Computed values

Mg in place of Al at the 180° domain wall on (21-30) in wurtzite AlN, an IDB* with a kink every 2½ cells, whose step moves those kinks, at +2% biaxial strain across the polar axis, charge -1, one defect per 82 Å² of wall by r²SCAN on r²SCAN+rVV10 geometries (remark: not checked against measurements; uncorrected for its images' field, which can attract the wall) -> domain-wall binding energy of the defect (positive = bound) 0.094 eV, absolute domain-to-domain energy difference of the defect 0.000 eV
As_N at the 180° domain wall parallel to (10-10) in hexagonal wurtzite AlN, IDB* boundary (zigzag), defect carrying charge 0, sheet density of one defect per 185 Å² by r²SCAN on r²SCAN+rVV10 geometries (remark: not checked against measurements; a deeper place may be missing) -> domain-wall binding energy of the defect (positive = bound) 0.049 eV
Y_Hf–V_O pair at the 180° (100) DW in polar o-phase HfO$_{2}$ (Pca2_1), with the tetragonal pattern reversed and the polar layers in register, charge +1, defect at (0, 0, 0) and (0.25, -0.25, 0.25) of the non-polar parent's cell, 3-fold O site, one defect per 51 Å² of wall by PBEsol on r²SCAN+rVV10 geometries (remark: not checked against measurements; the defect changes its form as the wall passes; a layer can be half reversed, so the wall's places are only nominal; the wall slides freely from some places; the wall is held partway through a step, so it depends on the defects' spacing; uncorrected for its images' field, which can attract the wall) -> domain-wall binding energy of the defect (positive = bound) 1.278 eV
Al in place of Hf paired with a vacancy of O at the 180° domain wall on (010) in polar orthorhombic (Pca21) Hf0.5Zr0.5O2, with the tetragonal pattern kept and the polar layers in register, cations ordered in planes that alternate along c, charge +1, defect at (0, 0, 0) and (0.25, -0.25, 0.25) of the non-polar parent's cell, 3-fold O site, one defect per 53 Å² of wall by PBEsol on r²SCAN+rVV10 geometries (remark: not checked against measurements; the defect partly reverses its neighbours; the wall slides freely from some places; uncorrected for its images' field, which can attract the wall) -> domain-wall binding energy of the defect (positive = bound) 0.284 eV